Task: estimate the r²SCAN result for CaPt2Al [Pmmn].
Answer: reflectivity (450 nm) 50 %, reflectivity (550 nm) 57 %, reflectivity (633 nm) 63 % and reflectivity (650 nm) 64 %

Q: What does r²SCAN give for Sc6RuIr5 [Cmmm]?
A: The DOS(E_F) is 0.22 per eV per atom.